C10H10N4O3 in C2 by r2SCAN with spin–orbit coupling → spin splitting of the valence band 0.00 meV, conduction-band spin splitting 0.00 meV
Y3Au2Ge4 in C2/m by r²SCAN → volume-normalized absorption cross section of a small nanosphere in water (400–700 nm) 15 μm²/μm³, volume-normalized absorption cross section of a small nanosphere in water (700–1350 nm) 5.8 μm²/μm³
Fr3Ni2F7 in I4/mmm by r2SCAN+U → Ni–F nearest-neighbor distance 1.96 angstrom, Fr–F nearest-neighbor distance 3.01 angstrom
BaIn in I4/mmm by r²SCAN → ⟨q_Bader⟩(Ba) 1.09 e, ⟨q_Bader⟩(In) -1.09 e
Ba2UBe2P4 in C2/m by r²SCAN → average Bader volume of Ba 27.1 Å3, average Bader volume of U 20.2 Å3, average Bader volume of Be 2.7 Å3, average Bader volume of P 31.1 Å3
C12H18Cl4N4Zn in P-1 by r2SCAN+rVV10 → volume 11.0 Å³/atom
Au8In3Ge2 in C2/m by r²SCAN → ρλ along the worst axis 19.2 ×10⁻¹⁶ Ω m²
LaCo4 in I4/mmm by r²SCAN → Co–Co nearest-neighbor distance 2.34 angstrom, La–Co nearest-neighbor distance 3.13 angstrom
K2NaHoCl6 in P21/c by r2SCAN+rVV10 shifted to the HSE06 gap (remark: 4f levels left out) → absorption threshold for vertical transitions at α = 1 μm⁻¹ 7.06 eV, calculated optical absorption onset relative to Eg 0.03 eV, absorption threshold for vertical transitions at α = 10 μm⁻¹ 7.14 eV, direct contribution to the absorption coefficient at 589 nm 0.00 per μm, maximum theoretical PV efficiency for a 0.5-micrometer-thick absorber (direct absorption only) 0.0 %
Hf4InN in P2/m by r²SCAN → shear modulus μ 64.5 GPa, modulus of elasticity 167 GPa, Poisson's ratio ν 0.30, crystal density 12.4 g/cc, bulk modulus B 137 GPa, elastic anisotropy (universal index) 0.83
Ir5In2Sn5 in I4mm by r²SCAN → L* 72, a* (CIELAB colour) 0.00, b* (CIELAB color) -1, metric chroma C*ab 1
MgTi2Pd9 in P4/mmm by r²SCAN → real relative permittivity (n² − k²) at 633 nm -6.3, ε″(633 nm) 45
K2TlGeBr5 in Cmc21 by r2SCAN+rVV10 → volume 32.4 Å³/atom
Mn2Ga2Si in P-3m1 by r²SCAN → Mn–Si nearest-neighbor distance 2.41 angstrom, Mn–Ga nearest-neighbor distance 2.51 angstrom
Y2MgN in P63/mmc by r²SCAN → principal component of the electric field gradient at the nitrogen site 0.34 ×10²¹ V/m², η of the EFG at N 0.00, magnitude of the N quadrupole coupling constant 0.166 MHz, N NQR frequency ν_NQR (highest line) 0.125 MHz
LaAgAu in Pmma by r²SCAN → volume 24.6 Å³/atom
FeGaGe in Fddd by r²SCAN (remark: metallic, and in good metals electrons carry most of the heat) → bulk-to-shear modulus ratio 1.47, longitudinal sound velocity 4.61 km/s, transverse sound velocity 2.75 km/s, average sound velocity 3.05 km/s, Debye temp. 371 K, minimal lattice thermal conductivity (k_min) 0.94 W m⁻¹ K⁻¹
Ni5RuGa6 in Cmmm by r²SCAN → volume-normalized absorption cross section of a small nanosphere in water (400–700 nm) 21 μm²/μm³, volume-normalized absorption cross section of a small nanosphere in water (700–1350 nm) 7.6 μm²/μm³
Cs2PbCu2Br6 in C2/m by r2SCAN+rVV10 → enthalpy of formation -1.15 eV/atom
Li2Pb3US6 in C2/m by r²SCAN → a-axis hole effective mass 5.3 m_e, hole effective mass perpendicular to the ab plane 6.9 m_e, effective hole mass parallel to b 11 m_e
CeAuIn in P-62m by r²SCAN → magnetic moment at the Ce site 1.04 μ_B
Ba4As in Fdd2 by r2SCAN+rVV10 → Ba 5d partial density of states at the Fermi level per eV per Ba atom 0.13, As 4s partial density of states at the Fermi level per eV per As atom 0.005, As 4p partial density of states at the Fermi level per eV per As atom 0.025
RbPr2CuS4 in Cmcm by r2SCAN+rVV10 → Cu–S nearest-neighbor distance 2.34 angstrom, Pr–S nearest-neighbor distance 2.79 angstrom, Rb–S nearest-neighbor distance 3.27 angstrom
ScZn2Al in P4/mmm by r²SCAN → ρλ along the worst axis 9.82 ×10⁻¹⁶ Ω m²